crystal & symmetry & theory & net magnetization [Bohr magnetons per atom] \\
\hline
orthorhombic V$_3$HfO$_8$ & Immm, #71 & r²SCAN & 0.2 \\